DFT results

Crystal	Space group	Case	Theory	Mean transverse strain [%]
Co5Ni2Si2Ge2	#156	-1% uniaxial strain along [11-20]	PBEsol	0.399
La4Cu4O4SSe3	#99	-0.8% uniaxial strain along [110]	r2SCAN	0.244
1T-HfTe2	P-3m1	+0.8% uniaxial strain along [11-20]	r2SCAN+D3(BJ)	-0.165
Pb3O4 (lead oxide)	#135	-1.2% uniaxial strain along [110]	r2SCAN	0.249
4H-Ag	-	-2% uniaxial strain along [11-20]	r2SCAN	0.689
Ni5LiP (nickel lithium phosphide)	#123	+3% uniaxial strain along [110]	r2SCAN	-0.967
Fe-Ga-Al compound FeGa4Al	#140	+3% uniaxial strain along [110]	PBEsol	-0.747
W2Mo2SeTe7	P3m1	+1% uniaxial strain along [1-100]	r2SCAN+rVV10	-0.187
CoPt2Ni3Si6 (cobalt platinum nickel silicide)	#99	-0.5% uniaxial strain along [110]	r2SCAN	0.098
Ti6O (titanium oxide)	#162	+1% uniaxial strain along [0001]	r2SCAN	-0.219
Hf4C2AsS	#187	-0.5% uniaxial strain along [0001]	r2SCAN	0.147
Ag3Au3O4 (silver gold oxide)	#166	+2.4% uniaxial strain along [0001]	r2SCAN	-0.616